Calculated properties

- BeAg2SnTe4 (Ama2): r2SCAN-L (remark: doubtful: the gap is so narrow that the bands may be crossed or inverted) computed band gap Eg 0.06 eV
- bromoform (CHBr3) (P63), at 2 GPa: mBEEF (remark: doubtful) hole conductivity effective mass (directional harmonic mean) 1.285 m0